First-principles data

## orthorhombic YF3, Re on the Y site (Re_{Y})
DD-RSH-CAM results
remark: this charge state isn't settled
nearest-neighbour distance d_NN of Re (neighbour: F), charge +4: 1.85 Å
displacement of Re from the lattice site in charge state +4: 0.16 Å
nearest-neighbour distance d_NN of Re (neighbour: F), charge +3: 1.86 Å
displacement of Re from the lattice site in charge state +3: 0.37 Å
nearest-neighbour distance d_NN of Re (neighbour: F), charge +2: 1.94 Å
displacement of Re from the lattice site in charge state +2: 0.17 Å

## Cu [Fm-3m], interstitial C next to a vacancy of Cu
PBEsol results
remark: not checked against measurements
formation energy above that of the most favorable C site: 1.11 eV

## (0001) face of bare ruthenium, ordered monolayer of the carboxylic acid C8H8O2 (R-COOH → RCOO* + ½ H2, R = benzyl)
BEEF-vdW on rev-vdW-DF2 geometries results
remark: this kind of calculation missed its lab check
packing density with the lowest energy per molecule among 3.17, 3.97 and 4.54: 3.97 molecules/nm²

## In-Ga-O in the amorphous phase (In:Ga at. ratio 2:1), In atom (bonded to 6 O at 2.07 to 2.36 Å), defect-free, quenched sample 7
LAK on r2SCAN geometries results
remark: such values missed their lab check, which had only other elements; a learned potential made the glass
C_Q (e²qQ/h) of ¹¹⁵In: 301 MHz

## β-Ga2O3, Fe on the Ga site complexed with Li on the Ga site (Fe_{Ga}–Li_{Ga}), charge 0, spin 5/2, on the Ga site with 4 O at a mean 1.84 Å and the Ga site with 6 O at a mean 2.00 Å, about C1 symmetry, nucleus: O with 1 Li at 2.00 Å and 2 Ga at 2.01 to 2.02 Å, 4.3 Å from the atom with the most spin
r2SCAN on HSE06 geometries results
oxygen-17 quadrupole coupling constant (QCC): -13.3 MHz
atomic spin population (Voronoi partitioning): 0.850 electrons

## W diffusion along the coincidence interface of Ir(111) with Si-terminated 3C-SiC(111), matched at 4:3 surface cells, rotated by 30°, SiC strained by 1.9% and 1.9%
PBEsol results
remark: the same calculation in r2SCAN missed its lab check; an idealized interface
E_seg relative to the most stable bulk Ir site (negative = bound): -0.07 eV

## bare β-Si3N4(10-10), surface Si atom (bonded to 3 N, and to O of the adsorbate; 0.2 Å above the adsorbate-free surface's top heavy atom) beside intact adsorbed H2O, coverage 0.76 per nm²
PBEsol ΔSCF on r2SCAN+rVV10 geometries results
remark: its lab check passed, but had no case like this
binding energy E_b of the silicon 2p3/2 level with respect to the vacuum level of the surface without adsorbates (calibrated to one measured line): 108.42 eV
Si 2p3/2 core-level shift with respect to the substrate line: 1.15 eV

## cleavage of the Si–H bond in SiH(SiH3)(OH)-H (Si cluster model) by aqueous OH⁻, 3 further explicit waters, etchant at 1 mol/L, associative path
DLPNO-CCSD(T)/CBS//B3LYP-D4 plus ωB97M-V/SMD solvation results
remark: this method missed its lab check
G(reactant complex) − G(separated reactants) at 25 °C: -14.2 kJ mol⁻¹
first transition-state free energy referenced to the reactants at infinite separation (silicon–oxygen bond formation, 25 °C): 41.5 kJ mol⁻¹
Gibbs free energy of the first intermediate (adduct) relative to the separated reactants at 25 °C: 18.3 kJ mol⁻¹
free energy of the second transition state (Si–H bond breaking) relative to the isolated reactants at 25 °C: 46.4 kJ mol⁻¹
free energy of intermediate 2, with the bond cleaved and a new group on the centre, relative to the isolated reactants at 25 °C: 22.7 kJ mol⁻¹
G(product complex) − G(separated reactants) at 25 °C: -85.4 kJ mol⁻¹

## reaction SiHCl3* → SiHCl2* + Cl* on Ru/Si-terminated CsCl-type RuSi(110) with 6.2 CO per nm² preadsorbed, 0.97 nm² cell
optB88-vdW//rev-vdW-DF2 results
remark: the same calculation in rev-vdW-DF2 missed its lab check on clean surfaces' barriers; DFT didn't follow the whole path
forward activation barrier from the adsorbed reactant: 1.41 eV
E_TS relative to the gas-phase reactant: 0.77 eV

## free-standing (001) slab of tetragonal (P42/nmc) Hf0.5Zr0.5O2 with 6 cation layers, indexed on a 3.6 × 3.6 × 5.2 Å cell, Hf and Zr in alternate planes, with 2 × (O replaced by 2 F) on each face per 26 Å² cell
PBEsol on r2SCAN+rVV10 geometries results
remark: not checked against measurements; it may have no barrier to the lower form; only metastable
surface formation energy (mean of both faces, relative to the crystal and free HF and H2O at 0 K): -0.79 J m⁻²
energy with respect to the bulk monoclinic (P21/c) phase and isolated HF and H2O molecules at 0 K: -103.4 meV per cation

## reaction Zr(CH3)2Cp2* → Zr(cyclo[CCHCHCHCH])(CH3)2(Cp)* + H* on Al-terminated D023-ZrAl3(110)
RPBE//rev-vdW-DF2 results
remark: the reactant is unbound in this method, so this means little
forward activation barrier from the adsorbed reactant: 1.13 eV

## cubic (zinc-blende) ZnS(110) with H2S adsorbed two-thirds molecularly and one-third dissociatively as SH and H, at one molecule per surface Zn site, band of the S-H stretch of hydrogen-bonded SH2 bonded to Zn (the lower in wavenumber of 2 such; one mode per cell) at the reacting site after the step S-H* + MoO2Cl2 → S-MoO2Cl* + HCl, 1.2 nm² cell
PBEsol results
remark: not checked against measurements; the product may have lower forms
I_IR per cell (E ⊥ surface): 10 km/mol